First-principles data

Ca4AsP11 (P1), (100) plane strained biaxially by -2% by r2SCAN -> elastic strain energy 4.304 meV/atom, average in-plane normal stress (+ tensile, − compressive) -1.548 GPa
Ga5Al2P3Sb4 (R3m), (0001) plane strained biaxially by -3% by r2SCAN -> elastic strain energy 21.77 meV/atom, average in-plane normal stress (+ tensile, − compressive) -4.853 GPa
Mg2CdZnO4 (I-42m), (001) plane strained biaxially by +0.8% by rev-vdW-DF2 -> elastic strain energy 0.382 meV/atom, average in-plane normal stress (+ tensile, − compressive) 0.613 GPa
CdHg3Te4 (I-42m), +2.25% shear, axes [001] and [110] by PBEsol+D3(BJ) -> elastic strain energy 0.967 meV/atom, shear stress 0.434 GPa
Cd2SSe (P-4m2), (110) biaxial strain, ε∥ = +4.5%, ε⊥ = 0 by Stillinger-Weber (force field) -> elastic strain energy 41.30 meV/atom, average in-plane normal stress (+ tensile, − compressive) 5.176 GPa
BaTiAs2 (P6_3/mmc), (0001) plane strained biaxially by +1.2% by SevenNet-0 (machine-learned potential) -> elastic strain energy 1.558 meV/atom, average in-plane normal stress (+ tensile, − compressive) 0.805 GPa
CdIn2S4 (cadmium indium sulfide) (I-42m), +4.5% shear, axes [001] and [100] by r2SCAN -> elastic strain energy 3.490 meV/atom, shear stress 0.961 GPa
Mg2Ni4AsP3 (Amm2), +3.6% shear strain between [100] and [001] by MACE-MPA-0 (machine-learned potential) -> elastic strain energy 0.215 meV/atom, shear stress 0.205 GPa
Ga2Al2BAs5 (R3m), (10-10) plane strained biaxially by +1% by r2SCAN+rVV10 -> elastic strain energy 2.246 meV/atom, average in-plane normal stress (+ tensile, − compressive) 1.702 GPa
PbO (I4/m), +1.2% shear strain between [100] and [001] by r2SCAN+rVV10 -> elastic strain energy 0.012 meV/atom, shear stress 0.015 GPa
Cu2CdPbS2Se2 (C2), +1.2% shear, axes [010] and [100] by HSE06 -> elastic strain energy 0.345 meV/atom, shear stress 0.385 GPa
wurtzite CdS (P63mc), +1% uniaxial strain along [0001] by Stillinger-Weber (force field) -> elastic strain energy 0.851 meV/atom, applied uniaxial stress (σ > 0 for tension) 1.102 GPa
AgZnPO4 (silver zinc phosphate) (I-4), (001) plane strained biaxially by -1.6% by r2SCAN -> elastic strain energy 1.184 meV/atom, average in-plane normal stress (+ tensile, − compressive) -0.822 GPa
Sn7Si (R3m), (11-20) plane strained biaxially by -0.75% by PET-OMAD-S (machine-learned potential) -> elastic strain energy 0.884 meV/atom, average in-plane normal stress (+ tensile, − compressive) -0.577 GPa
Bi2O2Se (bismuth oxyselenide) (I4/mmm), +1.2% shear, axes [100] and [001] by PET-OMat-S (machine-learned potential) -> elastic strain energy 0.080 meV/atom, shear stress 0.101 GPa
InGaPSb (Pmm2), ε_[100] = +1.5%, uniaxial by PBEsol+D3(BJ) -> elastic strain energy 1.305 meV/atom, applied uniaxial stress (σ > 0 for tension) 1.118 GPa
Fr2WOCl5 (I4mm), (001) plane strained biaxially by +1% by SG4 -> elastic strain energy 0.240 meV/atom, average in-plane normal stress (+ tensile, − compressive) 0.119 GPa
Hg5SSeTe3 (R3m), ε_[0001] = +2%, uniaxial by Stillinger-Weber (force field) -> elastic strain energy 2.003 meV/atom, applied uniaxial stress (σ > 0 for tension) 1.053 GPa
K2ThBr6 (P-31m), ε_[11-20] = +2%, uniaxial by PET-OMat-S+D3(BJ) (machine-learned potential) -> elastic strain energy 0.633 meV/atom, applied uniaxial stress (σ > 0 for tension) 0.263 GPa
Zn5S2Se2Te (R3m), (10-10) plane strained biaxially by -1.5% by PBEsol -> elastic strain energy 3.726 meV/atom, average in-plane normal stress (+ tensile, − compressive) -1.816 GPa
Zr3MnO (Pm-3m), ε_[110] = -1%, uniaxial by CHGNet 0.3.0 (machine-learned potential) -> elastic strain energy 0.535 meV/atom, applied uniaxial stress (σ > 0 for tension) -0.814 GPa
MoIr3 (P6_3/mmc), (11-20) plane strained biaxially by +1.2% by PET-MAD-S 1.6 (machine-learned potential) -> elastic strain energy 7.854 meV/atom, average in-plane normal stress (+ tensile, − compressive) 6.951 GPa
Ge2N2O (Cmc2_1), ε_[010] = -1%, uniaxial by BLYP -> elastic strain energy 0.605 meV/atom, applied uniaxial stress (σ > 0 for tension) -1.311 GPa
In5AlP4As2 (P3m1), (0001) plane strained biaxially by +2.4% by PET-MAD-S 1.6 (machine-learned potential) -> elastic strain energy 12.30 meV/atom, average in-plane normal stress (+ tensile, − compressive) 3.092 GPa